dissociation of C₂H₅* into C₂H₄* and H* on the Al-terminated θ-CuAl₂(001) surface precovered with 10.9 O atoms/nm², in-plane cell area 1.46 nm² by harmonic transition-state theory on r2SCAN+rVV10//rev-vdW-DF2 (remark: the same calculation in rev-vdW-DF2 missed its lab check on clean surfaces' barriers; the surface itself rearranges; an adsorbed state may be short-lived; the layer has a lower arrangement that the search missed; may include a further rebuilding of the surface) -> log10(kf/s⁻¹) at 200 °C -1.1, log10(kf/s⁻¹) at 300 °C 1.3, log10(kf/s⁻¹) at 400 °C 3.0
WO₂Cl₂* + Al* → WO₂Cl* + AlCl* on W(110) by harmonic transition-state theory on rev-vdW-DF2 (remark: this method missed its lab check on barriers; a pose with a barely broken bond is lower; the barrier may be too low, as DFT didn't follow the whole path) -> log10(kf/s⁻¹) at 200 °C, per site at unit coverages 10.7, log10(kf/s⁻¹) at 300 °C, per site at unit coverages 11.1, log10(kf/s⁻¹) at 400 °C, per site at unit coverages 11.4
AlHBr₂_ad → AlBr₂_ad + H_ad on Al-terminated γ-TiAl (110) by harmonic transition-state theory on optB88-vdW//rev-vdW-DF2 (remark: the same calculation in rev-vdW-DF2 missed its lab check on barriers) -> log10(kf/s⁻¹) at 200 °C 11.6, log10(kf/s⁻¹) at 300 °C 11.9, log10(kf/s⁻¹) at 400 °C 12.1, 300 °C reverse rate constant per site at unit coverages, log10(k/s⁻¹) 7.9, log10 of the reaction probability per gas-surface collision at 300 °C 0.0
CH₂CCHCCH* + O* → CHCCHCCH* + OH* on Mo(321) by harmonic transition-state theory on rev-vdW-DF2 (remark: this method missed its lab check on barriers) -> log10(kf/s⁻¹) at 200 °C, per site at unit coverages 2.8, log10(kf/s⁻¹) at 300 °C, per site at unit coverages 4.5, log10(kf/s⁻¹) at 400 °C, per site at unit coverages 5.7, 300 °C reverse rate constant per site at unit coverages, log10(k/s⁻¹) 6.9
reaction of Ir(CH₂CHCH₂)* with H* to form Ir* and CH₃CHCH₂* on Si-terminated IrSi(011) (cell with b < a < c) by harmonic transition-state theory on rev-vdW-DF2 (remark: this method missed its lab check on barriers; the saddle is only one stage's, and another may be higher; the barrier may be far too high, as the path may not begin at the reactant's lowest pose; DFT didn't follow the whole path) -> log10(kf/s⁻¹) at 200 °C, per site at unit coverages -6.5, log10(kf/s⁻¹) at 300 °C, per site at unit coverages -3.0, log10(kf/s⁻¹) at 400 °C, per site at unit coverages -0.6, 300 °C reverse rate constant per site at unit coverages, log10(k/s⁻¹) 6.2
elementary step AlHF* → AlH* + F* at the Al/Rh-terminated (110) surface of RhAl by harmonic transition-state theory on optB88-vdW//rev-vdW-DF2 (remark: the same calculation in rev-vdW-DF2 missed its lab check on barriers; a bond is so stretched that an adsorbate may be little more than its pieces) -> log10(kf/s⁻¹) at 200 °C -1.0, log10(kf/s⁻¹) at 300 °C 1.4, log10(kf/s⁻¹) at 400 °C 3.0
SiH₂CH₃* → CH₃* + SiH₂* on the Sc/Si-terminated ScSi(010) surface (lattice parameters c < a < b) by harmonic transition-state theory on optB88-vdW//rev-vdW-DF2 (remark: the same calculation in rev-vdW-DF2 missed its lab check on barriers; the program warned about an electronic state) -> log10(kf/s⁻¹) at 200 °C 4.5, log10(kf/s⁻¹) at 300 °C 5.7, log10(kf/s⁻¹) at 400 °C 6.6, 300 °C reverse rate constant per site at unit coverages, log10(k/s⁻¹) 5.7
the reaction Ti(cyclo[CCHCHCHCHCH])(C6H6)* → Ti(C6H6)* + cyclo[CCHCHCHCHCH]* on Si-terminated C49-TiSi2(021) (axes a < c < b) by harmonic transition-state theory on r2SCAN+rVV10//rev-vdW-DF2 (remark: the same calculation in rev-vdW-DF2 missed its lab check on barriers) -> log10(kf/s⁻¹) at 200 °C 8.0, log10(kf/s⁻¹) at 300 °C 9.0, log10(kf/s⁻¹) at 400 °C 9.7, 300 °C reverse rate constant per site at unit coverages, log10(k/s⁻¹) -1.7
reaction cyclo[C(CH2CH3)CH(O)CHCHCHCH]* → PhEt* + O* on Ru(10-15), PhEt: ethylbenzene by harmonic transition-state theory on rev-vdW-DF2 (remark: this method missed its lab check on barriers) -> log10(kf/s⁻¹) at 200 °C 11.7, log10(kf/s⁻¹) at 300 °C 12.0, log10(kf/s⁻¹) at 400 °C 12.3, 300 °C reverse rate constant per site at unit coverages, log10(k/s⁻¹) -2.2
reaction Ni(Me-amd)* → Ni* + Me-amd* on Al/Ni-terminated NiAl(110) precovered with 5.3 Al(CH3) per nm², 0.94 nm² cell, Me-amd: N,N'-dimethylacetamidinate by harmonic transition-state theory on RPBE//rev-vdW-DF2 (remark: an adsorbed state may be short-lived; the saddle has no imaginary mode on a rigid slab) -> log10(kf/s⁻¹) at 200 °C 8.2, log10(kf/s⁻¹) at 300 °C 9.0, log10(kf/s⁻¹) at 400 °C 9.5, 300 °C reverse rate constant per site at unit coverages, log10(k/s⁻¹) 3.9
the reaction H2* + I* → HI* + H* on Si-terminated TiSi(210) (axes b < c < a) by harmonic transition-state theory on RPBE//rev-vdW-DF2 -> log10(kf/s⁻¹) at 200 °C, per site at unit coverages -0.4, log10(kf/s⁻¹) at 300 °C, per site at unit coverages 1.9, log10(kf/s⁻¹) at 400 °C, per site at unit coverages 3.5, 300 °C reverse rate constant per site at unit coverages, log10(k/s⁻¹) 9.8
elementary step Ti(NH₂)F₃* → Ti(NH)F₃* + H* at the N/Ti-terminated (100) surface of TiN by harmonic transition-state theory on r2SCAN+rVV10//rev-vdW-DF2 (remark: the same calculation in rev-vdW-DF2 missed its lab check on barriers) -> log10(kf/s⁻¹) at 200 °C -0.8, log10(kf/s⁻¹) at 300 °C 1.6, log10(kf/s⁻¹) at 400 °C 3.2, 300 °C reverse rate constant per site at unit coverages, log10(k/s⁻¹) 6.5